DFT results

HfZr2N4 (space group Cmcm)
functional: HSE06
theoretical least direct gap: 0.97 eV

TlYP2Se6 (space group No. 4)
functional: r²SCAN+rVV10
shear modulus: 16 GPa
Young's modulus: 40 GPa

Sr2Ge3O8 (space group No. 12)
functional: r²SCAN+rVV10
volume: 12.5 Å³ per atom

Mg4ZnIn3 intermetallic (space group No. 123)
functional: r²SCAN+rVV10
plasma frequency along a: 9.09 eV
plasma frequency along b: 9.09 eV
plasma frequency along c: 8.19 eV
highest plasma frequency of any direction: 9.09 eV

AuInSe2 (gold indium selenide) (space group No. 121)
functional: r²SCAN+rVV10
formation energy: -0.43 eV per atom

Ba3Si6O12N2 (space group P-3), (11-21) surface
functional: r2SCAN
surface energy: 0.98 J/m²

germanium diselenide (GeSe2) (space group No. 164), (0001)-oriented surface
functional: r²SCAN+rVV10
work function: 5.86 eV

defect chalcopyrite CdGa2Se4 (space group I-4)
functional: PBEsol, with the gap widened to HSE06's
electronic permittivity with the gap widened to HSE06's: 6.4
static permittivity with the gap widened to HSE06's: 9.7